Calculated properties

When an In-for-Pd substitution in TiPd₂ in I4/mmm (substituted fraction x = 1/18) is calculated with DFT (LDA) (remark: doubtful: it includes the strain energy of another functional's geometry), the ΔE_sub is -0.1 eV.

When a (0 0 1)-oriented CsAu₂F₇ surface in C2/c (d_slab = 9.4 Å) is calculated with DFT-r2SCAN, the computed E_gap is 2.4 eV.

We ran vdW-DF-C09 on a Sn-for-Se substitution (site 2 of 3) in zirconium triselenide (ZrSe₃) in P2₁/m (substituted fraction x = 1/24) (remark: doubtful: it includes the strain energy of another functional's geometry) and found that its ΔE_sub is 0.1 eV.

When the (001) surface of Na4LiI5 in Immm (11.2 Å film) is calculated with DFT-PBEsol, the specific surface energy is 0.2 J/m2.

We ran r2SCAN-L on a Sn-for-Ti substitution in dititanium carbide (Ti₂C) in I4₁/amd (substituted fraction x = 1/16) (remark: doubtful: it includes the strain energy of another functional's geometry) and found that its ΔE_sub is 2.5 eV.

We ran DFT-PBEsol on Nb₄Mn₄Ru₄AlGa₃ in P-43m and found that its magnetic moment is 0.2 μB/atom.

We ran DFT-r2SCAN on Zr₆PdIn in Pm-3 and found that its density of electronic states g(E) within roughly 0.4 eV on either side of the Fermi level is 1.015 states/eV per atom.

When a (1 0 0)-oriented MgPt₅Al₂ surface in I4/mmm (d_slab = 4.0 Å) is calculated with DFT-r2SCAN, the mean nearest-neighbour (NN) spacing is 2.517 Å, the distance between the top and bottom atomic planes of the slab is 2.355 Å and the minimum atomic pair distance r_min is 2.487 Å.